Simulation summary

Task: estimate the DFT (r2SCAN) result for CsV$_{3}$O$_{6}$(TeO$_{3}$)$_{2}$ (space group P6$_{3}$, no. 173).
Answer: bulk over shear modulus 1.75, longitudinal sound speed 4.17 km/s, transverse sound speed 2.38 km/s, mean sound speed 2.64 km/s, Debye temperature 323 K and minimum lattice thermal conductivity 0.84 W/(m K)

Task: estimate the DFT (r2SCAN) result for MoNi$_{2}$Pt$_{6}$ (space group C2/m, no. 12).
Answer: net moment 0.00 μB/atom

Q: What does r2SCAN+rVV10 give for Ta$_{2}$VTe$_{2}$Se$_{4}$ (space group P3m1, no. 156)?
A: The spin polarisation of current is -3 %.

Task: estimate the DFT (r2SCAN) result for NiPdGe (space group P4/nmm, no. 129).
Answer: elastic constant (C11) 220 GPa, elastic constant (C12) 157 GPa, elastic constant (C13) 136 GPa, elastic constant (C33) 305 GPa, elastic constant (C44) 57.4 GPa and elastic constant (C66) 83.7 GPa